At the PBE+rVV10L level, v_{S}× (site 2 of 3) in ordered MoS₁.₅Se₀.₅ [Pmn2₁, no. 31] (24-atom cell, chemical potentials of the pure elements) (remark: doubtful: it includes the strain energy of another functional's geometry) shows an E_f of 3.1 eV. At the PBE level, a neutral Ga vacancy in SrGa2H2 [P-3m1] (30-atom cell, from the pure elements) shows an E_f of 2.1 eV. At the PBE level, v_{Si}× (next to 4 Co) in Co₂NiSi₆ [I4/mmm, no. 139] (45-atom cell, chemical potentials of the pure elements) shows an E_f of 2.3 eV. According to SevenNet-0 (machine-learned potential), v_{Ag}× in Na₃AgIn₂ [Fd-3m, no. 227] (24-atom cell, chemical potentials of the pure elements) has an E_f of 0.5 eV. At the PBE level, Al_{As}× (next to 3 Al and 1 Ga) in GaAl₂PAs₂ [P3m1, no. 156] (+1.5% biaxial strain in the (0001) plane of the ordered structure, 24-atom supercell, referenced to the pure elements) (remark: doubtful) shows an E_f of 3.0 eV. At the MACE-MPA-0 (machine-learned potential) level, a neutral Nb interstitial in Y2TaNbO8 [C2] (24-atom cell, from the pure elements) shows an E_f of 4.0 eV. According to SevenNet-0+D3(BJ) (machine-learned potential), a neutral S-on-Mo antisite (next to 5 S and 1 Se) in W2Mo2S5Se3 [Pm] (24-atom cell, from the pure elements) has an E_f of 4.4 eV. At the PBEsol level, a neutral C-on-Si antisite in 3C-SiC [F-43m] (54-atom cell, C-rich) shows an E_f of 3.1 eV. According to r2SCAN+D3(BJ), In_{Al}× in ordered In₀.₂₅Ga₀.₅Al₀.₂₅P [Cm, no. 8] (32-atom cell, chemical potentials of the pure elements) (remark: doubtful: it includes the strain energy of another functional's geometry) has an E_f of 0.9 eV. According to MACE-MPA-0 (machine-learned potential), v_{Ta}× (site 2 of 3) in ZrTa₇C₈ [I4/mmm, no. 139] (32-atom cell, chemical potentials of the pure elements) has an E_f of 4.2 eV. According to r2SCAN, Cᵢ× in CaMgGe₂Si₂ [R3m, no. 160] (24-atom cell, chemical potentials of the pure elements) has an E_f of 1.8 eV. According to PET-OMat-S (machine-learned potential), a neutral Nb vacancy in TaNbN2 [P-3m1] (32-atom cell, from the pure elements) has an E_f of 1.2 eV. According to LDA, v_{S}× (next to 3 W) in TaWS₄ [P-6m2, no. 187] (24-atom cell, chemical potentials of the pure elements) (remark: doubtful: it includes the strain energy of another functional's geometry) has an E_f of 4.1 eV. At the r2SCAN level, Cᵢ× in Sn₄C₃Ge [R3m, no. 160] (32-atom cell, chemical potentials of the pure elements) shows an E_f of 2.4 eV. At the r2SCAN+SOC level, Siᵢ× in alpha-ThSi2-type lanthanum disilicide [I4₁/amd, no. 141] (in the lanthanum-rich limit, using a cell of 30 atoms) (remark: doubtful: it includes the strain energy of another functional's geometry) shows an E_f of 4.3 eV. According to LDA, v_{F}× in barium lithium fluoride [Pm-3m, no. 221] (40-atom cell, chemical potentials of the pure elements) (remark: doubtful: it includes the strain energy of another functional's geometry) has an E_f of 7.3 eV.